DFT results

r²SCAN predicts that a Ba$_2$ScO$_4$(001) slab (space group I4/mmm, tetragonal) (film thickness 13.2 Å) has a computed energy band gap of 0.00 eV.